Calculated properties

1. periclase (MgO), Cd replacing Mg, charge 0: r²SCAN (remark: such values missed their lab check, which had only other elements; the frozen core may make Mg's shifts 10 to 20% too large) initial-state Mg 2p binding-energy shift from the perfect crystal (mean over 9 atoms 3.0 Å from the defect's centre) 0.09 eV, initial-state Mg 2p binding-energy shift from the perfect crystal (mean over 6 atoms 4.2 Å from the defect's centre) -0.14 eV
2. second reaction intermediate of aqueous-phase cleavage of Si(SiH$_{3}$)(OH)$_{2}$-SiH$_{3}$, a silicon cluster model, at the Si-Si bond by the F⁻ anion, 4 further explicit waters, etchant at 1 mol/L, associative path; at this point: with the bond broken and a new group on the center: ωB97M-V/SMD//B3LYP-D4 intrinsic atomic orbital charge on the central Si 1.59 e, intrinsic atomic orbital charge on the leaving Si -0.24 e, Si-F Wiberg bond order (new bond) 0.60
3. the aqueous cleavage of the Si-Si bond of Si(OH)3-SiH2BH3⁻ (a cluster model of boron-doped silicon) by HF2⁻, 3 further explicit waters, etchant at 1 mol/L, associative path: LC-ωPBE-D3(BJ)/SMD//B3LYP-D4 (remark: this method missed its lab check; the change with temperature is unreliable; continuum solvation is poor at so high a charge) log10 of the Eyring rate per bond in s⁻¹ (80 °C, 1 mol/L of etchant) -10.7
4. InGaZnO$_{4}$ (P2/m), Sn replacing Ga adjacent to F at an interstitial site, with its cations ordered, net spin 1 μB at charge +1 and 0 μB at charge 0: HSE (remark: one vibration describes it poorly; from an extrapolated curve; such barriers missed their lab check, and real ones can be far lower) Marcus capture barrier (electron capture at charge +1) 0.10 eV, classical capture barrier from the configuration-coordinate curves (hole capture at charge 0) 0.12 eV, Marcus capture barrier (hole capture at charge 0) 0.15 eV
5. clean Ti(0001), O atom (in C6H5CoO; bonded to C, and to 3 Ti of the surface) of the adsorbed product of the step CoCp(CO)2 → Co(C5H5)(CO)* + CO*, coverage 0.84 per nm²: RPBE ΔSCF on r2SCAN+rVV10 geometries (remark: not checked against measurements; the product may have lower forms) core-level O 1s binding-energy shift (relative to O bonded to C in gaseous CoCp(CO)2, after adding the adsorbate-free surface's work function) -2.42 eV
6. w-AlN, Mo replacing Al, charge 0, spin 1/2, about Cs symmetry, nucleus: Al with 4 N at 1.86 to 1.90 Å, 3.23 Å from the atom with the most spin, mean of 2 alike: PBEsol on HSE06 geometries (remark: the ground state is unsure; the isotropic part lacks core polarization) isotropic ²⁷Al hyperfine coupling a 7.54 MHz, axial ²⁷Al hyperfine coupling b (A∥ = a + 2b) 1.00 MHz
7. Si$_{0.5}$Ge$_{0.5}$(100)-(2×1):Cl surface with one Cl bonded to each dimer atom, one impact of a neutral 25 eV Kr atom, incident along the normal, aimed at a point 0.1 Å from the highest Si atom, on a line that passes 0.64 Å from Cl 1.9 Å above the top and 0.10 Å from Si at the top, slab at 0 K, at the moment of the greatest force on the projectile: r2SCAN molecular dynamics (remark: one trajectory, not a mean) force on the projectile 21.9 eV/Å, distance from the projectile to the nearest Cl atom 1.90 Å, depth of the projectile (below the host's highest atom, negative above it) -3.37 Å, kinetic energy of the projectile 12.48 eV
8. the reaction SiH3CH3* → SiH2CH3* + H* on Si-terminated CoSi2(111) precovered with 1.3 iPr-amd per nm², 1.49 nm² cell, iPr-amd: N,N'-diisopropylacetamidinate: r2SCAN+rVV10//rev-vdW-DF2 (remark: the same calculation in rev-vdW-DF2 missed its lab check on clean surfaces' barriers; the clean surface's cell may differ in width; it binds differently on the clean surface) energy of the transition state less that on the clean surface, both relative to the gas 0.26 eV
9. parallel-plate capacitor of wurtzite-type AlN(0001) with both Pt(111) plates grounded, 8 cation planes thick, fcc Pt strained to fit the film, single domain, with 1/3 O added for each outermost cation at its top interface, at the bottom electrode: PBEsol with a finer k-mesh on r2SCAN+rVV10 geometries (remark: the same calculation in r2SCAN+rVV10 missed its lab check; an electrode reconstructed; an interface reacted; includes any change in the interface's bonding) change in the electron barrier on polarization switching (pointing away from the electrode minus toward it) -0.02 eV
10. Al(N(CH3)2)(dmap) adsorbed on Al/Cu-terminated η2-CuAl(001) (axes b < c < a), dmap: 1-dimethylamino-2-propoxide: rev-vdW-DF2 (remark: this method missed its lab check) formation energy (against Al(s), CH4(g), H2O(g), NH3(g) and H2(g)) 2.38 eV
11. amorphous oxide with a metal composition of In:Ga:Zn = 2:3:1, O atom (bonded to 1 In, 2 Ga and 1 Zn; to 1 In, 1 Ga and 1 Zn without the defect; 3.30 Å from the defect) at interstitial H (charge +1; as a hydroxyl; nearest metals Ga at 2.6 Å, Ga at 2.6 Å, In at 2.7 Å, Zn at 2.8 Å and Ga at 2.8 Å): r²SCAN (remark: not checked against measurements; a learned potential made the glass; includes a lasting rearrangement of the glass; without the cell's charged background, about 0.2 eV higher per unit of positive charge; with the core hole its sign may differ) initial-state O 1s binding-energy shift (relative to its element's mean in the defect-free film) 0.62 eV, initial-state O 1s binding-energy shift (relative to the same atom without the defect) 0.43 eV
12. oxygen-vacancy–nitrogen complex near the interface of an amorphous HfO$_{2}$ film on amorphous In$_{3}$GaZn$_{2}$O$_{8}$, 0.5 Å into the amorphous In3GaZn2O8 from interface 2: TASK (remark: one site in one model; a metastable level in HSE06; the glass itself may hold the carrier; the defect moves or rebonds away from this site; includes a wider rearrangement of the stack; the same calculation in HSE06 missed its lab check) transition level above valence band of amorphous In3GaZn2O8 (+5/+4) 1.11 eV, transition level above valence band of amorphous In3GaZn2O8 (+3/+2) 0.53 eV, transition level above valence band of amorphous In3GaZn2O8 (+2/+1) 0.32 eV
13. α-quartz GeO$_{2}$, Ti replacing Ge, in its lowest form at each charge: DD-r2SCAN (remark: not checked against measurements) relaxation volume (charge 0) 10.6 Å³, slope of the formation energy with tensile biaxial strain in the (001) plane (charge 0) -41 meV/%, slope of the formation energy with tensile strain under uniaxial stress along [100] (charge 0, minimum over orientations) -23 meV/%, slope of the formation energy with tensile strain under uniaxial stress along [100] (charge 0, maximum over orientations) 1 meV/%
14. HfSiO$_{4}$ (I4$_{1}$/amd), P replacing Si adjacent to P replacing Si, charge -1, spin 1/2, about C1 symmetry, nucleus: O with 1 P at 1.72 Å and 2 Hf at 2.11 to 2.12 Å, 1.72 Å from the atom with the most spin, the higher in isotropic coupling's size of 2 such: r2SCAN on HSE06 geometries (remark: this charge is never the stable one) quadrupole coupling eQVzz/h of ¹⁷O -3.78 MHz, net spin on the atom (in its Voronoi cell) 0.111 electrons
15. B4 ZnO, C replacing O, net spin 0 μB at charge +6 and 1 μB at charge +5, in a metastable form at charge +6: DD-r2SCAN (remark: one charge is never the lowest (negative U); an unsure charge correction; from an extrapolated curve; such values missed their lab check) relaxation energy (charge +5, from the geometry of charge +6) 1.15 eV
16. (2×1)-reconstructed Ge(100) carrying one H on every dimer atom and 0.8 adsorbed HCl/nm², 1.28 nm² cell: RPBE//r2SCAN+rVV10 (remark: a rebuilt layer, which a real surface needn't reach; r2SCAN+rVV10 missed its lab check on level shifts) shift of the vacuum level from the unmodified surface (against the potential deep in the slab) 0.29 eV
17. thermal ALD of RuAl on Al/Ru-terminated RuAl(110) from Ru(Me-amd)2(CO)2, then AlH3(N(CH3)3), doses: 10 Pa for 2 s then 100 Pa for 10 s, with 5 s purges, Me-amd: N,N'-dimethylacetamidinate: a mean-field microkinetic model on RPBE//rev-vdW-DF2 (worse than guessing on published processes) (remark: this model missed its lab check; the precursor already loosens a ligand as it lands; the model has no sink for the precursor's carbon, so any that stays limits growth; the cycles deposit an excess of the co-reactant's metal, with solid C favoured; the co-reactant alone keeps depositing its own metal) net Al growth per cycle (200 °C) 300000 atoms/nm², net Ru growth per cycle (200 °C) 0.00 atoms/nm², net Al growth per cycle (300 °C) 1.2e+07 atoms/nm², net Ru growth per cycle (300 °C) 0.00 atoms/nm², net Al growth per cycle (400 °C) 1.1e+07 atoms/nm², net Ru growth per cycle (400 °C) 0.00 atoms/nm²
18. interstitial chlorine in amorphous indium gallium oxide (In:Ga = 1:5), mean over 3 sites with 1 In + 1 Ga around the defect's anion, Fermi level at the conduction band minimum, against ½Cl2: HSE (remark: a learned potential made the glass; not checked against measurements) formation energy (charge -1) -0.71 eV
19. NiSi (Pnma), Os diffusing by the vacancy mechanism, on Ni's site, paired with a vacancy of Ni, axes b < a < c: r²SCAN Bader charge of Os (at the transition state) -1.62 e, magnetic moment of Os (at the transition state) 0 μB, relaxation volume (at the transition state) 4.0 Å³, shortest Os-Si distance (at the transition state) 2.29 Å, shortest Os-Ni distance (at the transition state) 2.68 Å
20. amorphous Si2N2O with 1.7 NH2, 3.4 OH and 3.4 NH per nm², etch step (*NH)2(*O)Si(OH) + HCl(g) → (*NH)2(*O)SiCl + H2O(g) (HCl replacing OH), at the Si that starts bonded to O at 1.62, O at 1.66, N at 1.70 and N at 1.73 Å, whose 1.62 Å bond breaks, 1.18 nm² cell: RPBE//r2SCAN+rVV10 (remark: r2SCAN+rVV10 missed its lab check on barriers; its edge-sharing tetrahedra may be unusually reactive; one patch of a glass that a learned potential made; one site of one small amorphous model; the surface is metastable, as it has a lower form) transition-state energy (relative to the separated reactants) 1.36 eV, reverse barrier (from the adsorbed products) 1.26 eV
21. Nb5B6 (Cmmm), averaged over orientations, single crystal with fully diffuse surfaces, with the a axis shorter than b: PBEsol + a Boltzmann size-effect model (remark: not checked against measurements; its bulk resistivity comes from a calculation that missed its lab check) square-wire resistivity at 295 K (5 nm wide) 35.8 μΩ cm, square-wire resistivity at 295 K (10 nm wide) 23.3 μΩ cm, square-wire resistivity at 295 K (20 nm wide) 17.0 μΩ cm, square-wire resistivity at 295 K (50 nm wide) 13.3 μΩ cm
22. monoclinic ZrO$_{2}$, Ga replacing Zr adjacent to N replacing O, in its lowest form at each charge: DD-r2SCAN (remark: not checked against measurements) transition level above valence band (+4/+3) 1.09 eV, pressure coefficient of the transition level's height above the valence band (+4/+3) -6 meV/GPa, pressure coefficient of the transition level's depth below the conduction band (+4/+3) 8 meV/GPa
23. the reaction N2H4* → 2 NH2* on Ir(211) precovered with 1.8 CH2CHCH2 per nm², 1.09 nm² cell: RPBE//rev-vdW-DF2 activation barrier from the adsorbed reactant 0.19 eV, reverse activation barrier from the separately adsorbed products 2.81 eV, energy of the transition state less that on the clean surface, both relative to the gas 0.68 eV
24. ZB GaAs, Se replacing As adjacent to a missing Ga atom, in its lowest form at each charge: HSE (remark: the spin is unsure) transition level above valence band (0/-1) 0.27 eV, pressure coefficient of the transition level's height above the valence band (0/-1) -7 meV/GPa, pressure coefficient of the transition level's depth below the conduction band (0/-1) 124 meV/GPa
25. gaseous CS, name: carbon monosulfide: binary-encounter-Bethe (BEB) theory on G0W0 levels//ωB97X-D3(BJ) (remark: not checked against measurements) total electron-impact ionization cross section at 100 eV 4.84 Å², total electron-impact ionization cross section at 200 eV 3.73 Å², total electron-impact ionization cross section at 500 eV 2.14 Å², total electron-impact ionization cross section at 1000 eV 1.28 Å²
26. wurtzite GaN (P63mc), As on N's site next to Fe on Ga's site, charge 0, spin 5/2, about C3v symmetry, nucleus: Ga with 4 N at 1.93 to 1.97 Å, 2.89 Å from the atom with the most spin, mean of 3 alike: r2SCAN on HSE06 geometries quadrupole coupling eQVzz/h of ⁶⁹Ga -7.66 MHz, net spin on the atom (in its Voronoi cell) 0.007 electrons
27. amorphous In-Ga-Zn oxide (In:Ga:Zn = 3:1:1), Ga atom (bonded to 5 O at 1.86 to 2.01 Å), defect-free, quenched sample 7: LAK on r2SCAN geometries (remark: such values missed their lab check; a learned potential made the glass) quadrupole coupling C_Q of ⁷¹Ga -9.7 MHz
28. H-decorated V_O near the interface between amorphous HfO$_{2}$ and monolayer WS$_{2}$, 1.1 Å into the amorphous HfO2 from interface 1: HSE06+D3(BJ) (remark: one site in one model; the passivant doesn't stay bonded at the defect; includes a wider rearrangement of the stack; this method missed its lab check) transition level above valence band of monolayer WS2 (+3/+1) 1.94 eV
29. reactant complex of the gas-phase abstraction Co(tmeda)Cl2 + NH2 → Co(CH3N(CH3)CH2CHN(CH3)CH3)Cl2 + NH3, triplet; tmeda: tetramethylethylenediamine: ωB97X-D3(BJ) (remark: spin-contaminated) C-H distance (bond that the reaction breaks) 1.10 Å, C-H Mayer bond order (bond that the reaction breaks) 0.91, N-H distance (bond that the reaction forms) 2.76 Å, N-H Mayer bond order (bond that the reaction forms) 0.00
30. alpha-quartz SiO$_{2}$, S replacing O adjacent to H at an interstitial site, net spin 1 μB at charge 0 and 0 μB at charge -1, in a metastable form at charge -1: DD-r2SCAN (remark: one charge is never the lowest (negative U)) transition level above valence band (0/-1) 6.66 eV, transition level below conduction band (0/-1) 3.92 eV
31. amorphous indium-zinc oxide (1:2 In:Zn), Zn atom (bonded to 4 O; 3.32 Å from the defect) at interstitial H (charge -1; as H on metal; nearest metals In at 1.9 Å, In at 2.0 Å, Zn at 2.8 Å, In at 2.9 Å and Zn at 3.1 Å): LAK on r2SCAN geometries (remark: such values missed their lab check; a learned potential made the glass; usually not the lowest form at this charge) quadrupole coupling C_Q of ⁶⁷Zn -20.7 MHz
32. conversion of adsorbed N$_{2}$H$_{4}$ to adsorbed NH$_{2}$NH plus adsorbed hydrogen on Ru(10$\bar{1}$5) covered beforehand by 1.2 DMPD per nm², 1.69 nm² cell, dmpd: 2,4-dimethylpentadienyl: optB88-vdW//rev-vdW-DF2 (remark: the same calculation in rev-vdW-DF2 missed its lab check on clean surfaces' barriers) activation barrier from the adsorbed reactant 0.60 eV, reverse activation barrier from the separately adsorbed products 1.18 eV